DFT results

LaNiSb(100) surface (F4̄3m), LaSb termination above Ni, from the bulk band edges; HSE06; IP: 3.45 eV
Sb₂S₃(001) surface (P1̄), S termination above S and Sb, from the bulk band edges; HSE06; IP: 5.89 eV
GaBr₂(001) surface (Pnna), 2 Br termination above GaBr₂, from the bulk band edges; r²SCAN+rVV10; IP: 6.88 eV
AgCuCdSiS₄(103) surface (I4̄), S termination above Si, from the bulk band edges; HSE06; IP: 6.23 eV
Th₃N₄(011̄5) surface (R3̄m), N termination above ThN, from the bulk band edges; HSE06; IP: 3.80 eV
SrFeF5 (P21/c), (001) surface, ending in F over F and F, from the bulk band edges; r²SCAN+U; IP: 9.11 eV
InVO₄(110) surface (Cmcm), O termination above V and 2 O, from the bulk band edges; HSE06; IP: 11.19 eV
MgCd₂S₃(110) surface (Cmc2₁), Cd₂S₂ termination above MgCdS₂, from the bulk band edges; HSE06; IP: 6.98 eV
HoWB₄(100) surface (Pbam), B (out of HoWB) termination above B, HoW (out of HoWB) and B, from the bulk band edges; HSE06 (remark: 4f levels left out); IP: 4.58 eV
Ba2RuF8 (C2/m), (010) surface, ending in 2 F over Ba2RuF4, from the bulk band edges; HSE06; IP: 7.40 eV
CaCoSi₂O₆ pyroxene(110) surface, O (out of SiO₂) termination above SiO (out of SiO₂) and O, from the bulk band edges; r²SCAN+U; IP: 7.18 eV
CaFeOSe(010) surface (Cmc2₁), Ca termination above Se, from the bulk band edges; HSE06; IP: 4.66 eV
α-HgI₂(001) surface (P4₂/nmc), I termination above Hg, from the bulk band edges; HSE06; IP: 6.56 eV
InSiO3 (P-31m), (10-11) surface, ending in O over O and In, from the bulk band edges; r2SCAN; IP: 7.08 eV
ScRhTe (F-43m), (111) surface, ending in half a plane of Te over Rh, from the bulk band edges; r2SCAN; IP: 4.82 eV
Rb2KBiF6 (Fm-3m), (110) surface, ending in 2 F over Rb2KBiF2, from the bulk band edges; HSE06; IP: 6.61 eV